When a boron substitutional next to an arsenic substitutional in germanium (at the measured lattice, charge 0, atom: Ge with 3 Ge at 2.45 to 2.47 Å and 1 As at 2.52 Å, 2.5 Å from the defect) is calculated with r²SCAN ΔSCF (remark: such values missed their lab check; one k-point can split like atoms by about 0.3 eV), the Ge 2p core-level binding energy shift from the defect-free crystal is 0.31 eV, the initial-state Ge 2p binding-energy shift with respect to the pristine crystal is 0.30 eV and the final-state contribution to the Ge 2p core-level shift relative to the perfect crystal is 0.01 eV.

We ran HSE06 ΔSCF on r²SCAN geometries on a germanium monovacancy in rutile germanium oxide (charge -4, atom: Ge with 6 O at 1.76 to 2.00 Å, 2.7 Å from the defect) (remark: such values missed their lab check) and found that its Ge 2p core-level binding energy shift from the defect-free crystal is -1.86 eV.